Computed values

C2Ge2Nb3Ti [P3m1, #156] | r2SCAN (remark: metallic, and in good metals electrons carry most of the heat) | electronic thermal conductivity from the Wiedemann–Franz law at 300 K 20 W/(m·K) | B/G 2.22 | longitudinal elastic wave velocity (v_l) 6.48 km s⁻¹ | v_t 3.43 km s⁻¹ | average speed of sound 3.84 km s⁻¹ | θ_Debye 473 K | glass limit of κ_lat 1.3 W/(m·K)